Simulation summary

When MoSeTe (space group Imm2) is calculated with LDA, the orientationally averaged effective hole mass (harmonic average) is 1.329 m0.

When Cd3Zn2S3Te2(100) surface (space group I-4m2, No. 119) (8.4 Å thick film) is calculated with HSE06, the calculated E_g^dir is 1.860 eV.

When ZnCd3Ge2Pb2As8 (space group C2, No. 5) is calculated with HSE06, the mean density of states in a window of roughly ±0.4 eV centred on E_F is 0.107 states/eV per atom.

When Hf_La (next to 1 Bi, 2 Ge and 3 Te) in La4GeBiTe2 (space group P2/m, No. 10) (on 1 of 16 sublattice sites) is calculated with HSE06, the mean density of states in a window of roughly ±0.4 eV centred on E_F is 0.308 states/eV per atom.